DFT results

## NbC in Fm-3m, no. 225, Pt impurity, element-rich limits at μi = μi(pure element) or where a vacancy formation energy reaches zero, other compounds neglected
optB86b-vdW on r²SCAN geometries results
remark: the same calculation in r2SCAN missed its lab check; this route is in doubt
equilibrium activation energy of diffusion by Nb vacancies, from its most stable site (Nb-rich): 7.67 eV
equilibrium activation energy of diffusion by C vacancies, from its most stable site (Nb-rich): 3.09 eV
equilibrium activation energy of diffusion by Nb vacancies, from its most stable site (C-rich): 7.30 eV
equilibrium activation energy of diffusion by C vacancies, from its most stable site (C-rich): 3.22 eV